First-principles data

Q: What does DFT-r2SCAN give for Ti5GeSi2 in Cmcm?
A: The phonon-limited resistivity at room temperature along the most conductive direction (r2SCAN) is 34.38 μΩ cm, the resistivity ratio of the least conductive to the most conductive direction at the r2SCAN level is 2.12, the phonon-limited resistivity at 77 K from the Ziman formula (r2SCAN) is 5.73 μΩ cm, the phonon-limited (1/ρ)(dρ/dT) at room temperature is 0.388 % per K, the τ_Drude (300 K, r2SCAN) is 15.4 fs and the r2SCAN plasma frequency is 2.49 eV.

Q: What does DFT-r2SCAN give for Pd2Zr in I4/mmm?
A: The phonon-limited resistivity at room temperature along the most conductive direction (r2SCAN) is 13.39 μΩ cm.

Task: estimate the DFT-r2SCAN result for Zr4InC2 in Cmcm.
Answer: phonon-limited resistivity at room temperature along the most conductive direction (r2SCAN) 25.67 μΩ cm

Task: estimate the DFT-r2SCAN result for ZnZr3O in Cmcm.
Answer: phonon-limited resistivity at room temperature along the most conductive direction (r2SCAN) 28.18 μΩ cm

Task: estimate the DFT-r2SCAN result for MgCa3H2 in Cmcm.
Answer: phonon-limited resistivity at room temperature along the most conductive direction (r2SCAN) 16.42 μΩ cm

Q: What does DFT-r2SCAN give for terbium dialuminide (TbAl2) in Fd-3m?
A: The phonon-limited resistivity at room temperature along the most conductive direction (r2SCAN) is 44.67 μΩ cm.

Task: estimate the DFT-r2SCAN result for Al9Pt3Ca2 in Cmcm.
Answer: phonon-limited resistivity at room temperature along the most conductive direction (r2SCAN) 14.70 μΩ cm

Task: estimate the DFT-r2SCAN result for Ti8C3N4 in C2/m.
Answer: phonon-limited resistivity at room temperature along the most conductive direction (r2SCAN) 19.70 μΩ cm

Q: What does DFT-r2SCAN give for rock-salt ZrC in Fm-3m?
A: The phonon-limited resistivity at room temperature along the most conductive direction (r2SCAN) is 18.22 μΩ cm.

Q: What does DFT-r2SCAN give for MgPm in Pm-3m?
A: The phonon-limited resistivity at room temperature along the most conductive direction (r2SCAN) is 61.62 μΩ cm.

Q: What does DFT-r2SCAN give for GaPt3B in R32?
A: The phonon-limited resistivity at room temperature along the most conductive direction (r2SCAN) is 33.92 μΩ cm.

Q: What does DFT-r2SCAN give for Pt6ZrTb in P4/mmm?
A: The phonon-limited resistivity at room temperature along the most conductive direction (r2SCAN) is 11.15 μΩ cm.

Task: estimate the DFT-r2SCAN result for IrNi3Dy4 in Pmm2.
Answer: phonon-limited resistivity at room temperature along the most conductive direction (r2SCAN) 25.67 μΩ cm

Q: What does DFT-r2SCAN give for Zr5N2 in C2/m?
A: The phonon-limited resistivity at room temperature along the most conductive direction (r2SCAN) is 138.24 μΩ cm, the resistivity ratio of the least conductive to the most conductive direction at the r2SCAN level is 2.03, the phonon-limited resistivity at 77 K from the Ziman formula (r2SCAN) is 23.26 μΩ cm, the temperature coefficient of the phonon-limited resistivity at room temperature in r2SCAN is 0.387 % per K, the τ_Drude (300 K, r2SCAN) is 7.4 fs and the r2SCAN plasma frequency is 1.92 eV.

Q: What does DFT-r2SCAN give for ZrYN2 in R-3m?
A: The phonon-limited resistivity at room temperature along the most conductive direction (r2SCAN) is 12.81 μΩ cm, the resistivity ratio of the least conductive to the most conductive direction at the r2SCAN level is 1.12, the phonon-limited resistivity at 77 K from the Ziman formula (r2SCAN) is 0.82 μΩ cm, the temperature coefficient of the phonon-limited resistivity at room temperature in r2SCAN is 0.468 % per K, the τ_Drude (300 K, r2SCAN) is 9.4 fs and the r2SCAN plasma frequency is 6.16 eV.

Task: estimate the DFT-r2SCAN result for GaNb6C4 in Cmcm.
Answer: phonon-limited resistivity at room temperature along the most conductive direction (r2SCAN) 46.71 μΩ cm